crystal; symmetry; system; theory; remark; result
zinc-blende gallium arsenide; -; gadolinium atom occupying a gallium lattice site (GdGa), charge-neutral; PBEsol (partly with r2SCAN force constants) + T-matrix and Boltzmann transport; "the same calculation in r2SCAN missed its lab check; from a small supercell, whose images affect the defect strongly"; "defect concentration n_d that lowers κ_L by 10% at 300 K 2.9e+18 per cm³; defect concentration n_d that lowers κ_L by 50% at 300 K 7e+19 per cm³"
α-Al2O3; R-3c; Na on Al's site, charge -2, no free-carrier scattering, averaged over directions; PBEsol (partly with r2SCAN force constants) + T-matrix and Boltzmann transport; "the same calculation in r2SCAN missed its lab check on dopants that give free carriers; the defect's scattering is probably a little low"; defect concentration n_d that lowers κ_L by 10% at 300 K 6.4e+19 per cm³
ZnInGaO4; R3m; Be on In's site, ordered model, charge -1, Be relaxed off the site, no free-carrier scattering, averaged over directions; HSE06 (partly with r2SCAN force constants) + T-matrix and Boltzmann transport; "the same calculation in r2SCAN missed its lab check on dopants that give free carriers; the defect's scattering is probably a little low; the real, disordered material conducts heat much less well"; "defect concentration n_d that lowers κ_L by 10% at 300 K 4.6e+19 per cm³; defect concentration n_d that lowers κ_L by 50% at 300 K 8.3e+20 per cm³"
4H-SiC; P63mc; Se on C's site, 4H polytype, hexagonal (h) C site, charge +2, no free-carrier scattering, averaged over directions; PBEsol (partly with r2SCAN force constants) + T-matrix and Boltzmann transport; "the same calculation in r2SCAN missed its lab check on dopants that give free carriers; the defect's scattering is probably a little low"; "defect concentration n_d that lowers κ_L by 10% at 300 K 1.8e+18 per cm³; defect concentration n_d that lowers κ_L by 50% at 300 K 4.8e+19 per cm³"
rock-salt magnesium oxide; -; indium atom occupying a magnesium lattice site (InMg), q = +1, without phonon-carrier scattering; PBEsol (partly with r2SCAN force constants) + T-matrix and Boltzmann transport; "the same calculation in r2SCAN missed its lab check on dopants that give free carriers; the defect's scattering is probably a little low"; "defect concentration n_d that lowers κ_L by 10% at 300 K 2.5e+19 per cm³; defect concentration n_d that lowers κ_L by 50% at 300 K 4.2e+20 per cm³"
C (carbon); Fd-3m; substitutional sulfur atom (SC), q = +1, S = 1/2, no scattering by free electrons or holes; HSE06 (partly with r2SCAN force constants) + T-matrix and Boltzmann transport; "the same calculation in r2SCAN missed its lab check on dopants that give free carriers; leaves out scattering by the defect's spin or reorientation; from a small supercell, whose images affect the defect strongly; the force constants are rough"; "defect concentration n_d that lowers κ_L by 10% at 300 K 1.2e+18 per cm³; defect concentration n_d that lowers κ_L by 50% at 300 K 1.9e+19 per cm³"
wurtzite aluminum nitride; -; oxygen at an interstitial site (O_i), direction-averaged, defect charge -2, carrier-phonon scattering not included; PBEsol (partly with r2SCAN force constants) + T-matrix and Boltzmann transport; "the same calculation in r2SCAN missed its lab check on dopants that give free carriers; the defect's scattering is probably a little low"; "defect concentration n_d that lowers κ_L by 10% at 300 K 2.5e+18 per cm³; defect concentration n_d that lowers κ_L by 50% at 300 K 3.7e+19 per cm³"
BN (boron nitride); F-43m; oxygen atom occupying a nitrogen lattice site (ON), q = +1, without phonon-carrier scattering; PBEsol (partly with r2SCAN force constants) + T-matrix and Boltzmann transport; "the same calculation in r2SCAN missed its lab check on dopants that give free carriers; the defect's scattering is probably a little low"; "defect concentration n_d that lowers κ_L by 10% at 300 K 4.3e+19 per cm³; defect concentration n_d that lowers κ_L by 50% at 300 K 8.9e+20 per cm³"
zinc-blende boron phosphide; F-43m; nitrogen atom occupying a phosphorus lattice site (NP), charge-neutral; r2SCAN + T-matrix and Boltzmann transport; this method missed its lab check; "defect concentration n_d that lowers κ_L by 10% at 300 K 3.1e+19 per cm³; defect concentration n_d that lowers κ_L by 50% at 300 K 5.3e+20 per cm³"
cubic gallium phosphide; -; copper atom occupying a gallium lattice site (CuGa), q = -2, without phonon-carrier scattering; PBEsol (partly with r2SCAN force constants) + T-matrix and Boltzmann transport; "the same calculation in r2SCAN missed its lab check on dopants that give free carriers; the defect's scattering is probably a little low; the change in the bonds probably reaches beyond the atoms calculated"; "defect concentration n_d that lowers κ_L by 10% at 300 K 4.1e+19 per cm³; defect concentration n_d that lowers κ_L by 50% at 300 K 5.7e+20 per cm³"
zinc-blende aluminum phosphide; -; indium atom occupying an aluminum lattice site (InAl), charge-neutral; r2SCAN + T-matrix and Boltzmann transport; this method missed its lab check; "defect concentration n_d that lowers κ_L by 10% at 300 K 2.8e+18 per cm³; defect concentration n_d that lowers κ_L by 50% at 300 K 7.2e+19 per cm³"
monoclinic zirconium dioxide; -; oxygen monovacancy (V_O), defect of charge +2 on a 3-coordinated O site, orientation average, excluding phonon scattering by free carriers; PBEsol (partly with r2SCAN force constants) + T-matrix and Boltzmann transport; "the same calculation in r2SCAN missed its lab check on dopants that give free carriers; the defect's scattering is probably a little low; the host's anharmonic force constants fit less well than usual; a lower structure may have been missed; this charge state may not be the stable one"; "defect concentration n_d that lowers κ_L by 10% at 300 K 5.8e+19 per cm³; defect concentration n_d that lowers κ_L by 50% at 300 K 9.5e+20 per cm³"
bixbyite indium(III) oxide; Ia-3; magnesium atom occupying an indium lattice site (MgIn), In site with C2 symmetry, charge state -1, free-carrier scattering neglected; PBEsol (partly with r2SCAN force constants) + T-matrix and Boltzmann transport; "the same calculation in r2SCAN missed its lab check on dopants that give free carriers; the defect's scattering is probably a little low"; defect concentration n_d that lowers κ_L by 10% at 300 K 2.3e+20 per cm³
zinc-blende GeSi; F-43m; interstitial Zn, ordered model, neutral; HSE06 (partly with r2SCAN force constants) + T-matrix and Boltzmann transport; "the same calculation in r2SCAN missed its lab check; from a small supercell, whose images affect the defect strongly; the real, disordered material conducts heat much less well"; "defect concentration n_d that lowers κ_L by 10% at 300 K 2.5e+18 per cm³; defect concentration n_d that lowers κ_L by 50% at 300 K 4.9e+19 per cm³"
wurtzite ZnO; P63mc; Li on Zn's site, charge -1, no free-carrier scattering, averaged over directions; PBEsol (partly with r2SCAN force constants) + T-matrix and Boltzmann transport; "the same calculation in r2SCAN missed its lab check on dopants that give free carriers; the defect's scattering is probably a little low"; "defect concentration n_d that lowers κ_L by 10% at 300 K 4.8e+19 per cm³; defect concentration n_d that lowers κ_L by 50% at 300 K 6.4e+20 per cm³"
diamond-cubic germanium; -; zinc at an interstitial site (Zn_i), charge-neutral; r2SCAN + T-matrix and Boltzmann transport; "this method missed its lab check; sensitive to a small gap between the defect's levels"; "defect concentration n_d that lowers κ_L by 10% at 300 K 8.4e+18 per cm³; defect concentration n_d that lowers κ_L by 50% at 300 K 1.8e+20 per cm³"
diamond cubic Si; Fd-3m; Co on Si's site, neutral, 1 unpaired electron; HSE06 (partly with r2SCAN force constants) + T-matrix and Boltzmann transport; "the same calculation in r2SCAN missed its lab check; leaves out scattering by the defect's spin or reorientation; rough, as its electronic state depends on the k-points"; "defect concentration n_d that lowers κ_L by 10% at 300 K 8.9e+17 per cm³; defect concentration n_d that lowers κ_L by 50% at 300 K 2.3e+19 per cm³"
zinc-blende indium phosphide; F-43m; phosphorus monovacancy (V_P), q = +1, without phonon-carrier scattering; r2SCAN + T-matrix and Boltzmann transport; "this method missed its lab check on dopants that give free carriers; the defect's scattering is probably a little low; a lower structure may have been missed; this charge state may not be the stable one"; "defect concentration n_d that lowers κ_L by 10% at 300 K 5.7e+17 per cm³; defect concentration n_d that lowers κ_L by 50% at 300 K 1.1e+19 per cm³"
beta-silicon nitride; P6_3/m; antimony atom occupying a silicon lattice site (SbSi), charge state -1, off-site Sb (interstitial–vacancy-like), free-carrier scattering neglected, directionally averaged; r2SCAN + T-matrix and Boltzmann transport; "this method missed its lab check on dopants that give free carriers; the defect's scattering is probably a little low; this method makes the pure crystal's conductivity far too high; a defect's relative effect may be much too large"; "defect concentration n_d that lowers κ_L by 10% at 300 K 2.4e+18 per cm³; defect concentration n_d that lowers κ_L by 50% at 300 K 3.4e+19 per cm³"
hexagonal gallium nitride; -; chromium atom occupying a gallium lattice site (CrGa), isotropic average, +1 charge state, 2 unpaired spins, electron-phonon scattering not included; PBEsol (partly with r2SCAN force constants) + T-matrix and Boltzmann transport; "the same calculation in r2SCAN missed its lab check on dopants that give free carriers; the defect's scattering is probably a little low; leaves out scattering by the defect's spin or reorientation; the change in the bonds probably reaches beyond the atoms calculated; from a small supercell, whose images affect the defect strongly"; "defect concentration n_d that lowers κ_L by 10% at 300 K 3.4e+19 per cm³; defect concentration n_d that lowers κ_L by 50% at 300 K 6.5e+20 per cm³"